Calculations on GaAl$_{2}$P$_{2}$N in Imm2 with r2SCAN yield a mean electron mass of 0.26 m_e.

With optB88-vdW, we obtain for ordered Ga$_{0.5}$Al$_{0.5}$N in P3m1 a mean electron mass of 0.24 m_e.

With PBE+U, we obtain for Cu$_{2}$V$_{2}$O$_{7}$ in C2/m a mean electron mass of 2.22 m_e.

Calculations on MgGe$_{3}$Cd$_{2}$O$_{6}$ in P4mm (at 3 GPa) with rev-vdW-DF2 yield a mean electron mass of 1.50 m_e.

With PBE, we obtain for SnC in R3m (+1.5% biaxial strain in the (0001) plane) a mean electron mass of 0.06 m_e.

Calculations on Ga$_{5}$AlN$_{6}$ in P3m1 (-1% biaxial strain in the (0001) plane) with PBEsol+D3(BJ) yield a mean electron mass of 0.20 m_e.

With PBE, we obtain for Cd$_{3}$S$_{2}$Se in P3m1 (-1.5% biaxial strain in the (0001) plane) a mean electron mass of 0.10 m_e.

Calculations on ordered Mg$_{0.2}$Zn$_{0.8}$O in I$\bar{4}$m2 with r2SCAN yield a mean electron mass of 0.23 m_e.

With r2SCAN, we obtain for In2Al8P5Sb5 in Cm (+4.5% uniaxial strain along [010]) a mean electron mass of 0.44 m_e.

Calculations on GaB$_{3}$N$_{3}$P in Cm with vdW-DF-C09 yield a mean electron mass of 0.61 m_e.

Calculations on a two-dimensional structure of SnGeBi$_{4}$Te$_{8}$ with PW91 yield a mean electron mass of 0.10 m_e.

Calculations on ordered AlP$_{0.5}$As$_{0.5}$ in R3m with PBEsol yield a mean electron mass of 0.31 m_e.

Calculations on ordered Sn$_{0.2}$Si$_{0.8}$C in P3m1 with PBE yield a mean electron mass of 0.33 m_e.

With PBEsol, we obtain for Ba$_{2}$SrTi$_{3}$O$_{9}$ in Cmmm a mean electron mass of 0.55 m_e.

With LDA, we obtain for MgCdS2 in R-3m (-1.5% biaxial strain in the (0001) plane) a mean electron mass of 0.27 m_e.

With PBEsol, we obtain for Ge$_{4}$N$_{4}$OS in Cm (-3% biaxial strain in the (001) plane) a mean electron mass of 0.30 m_e.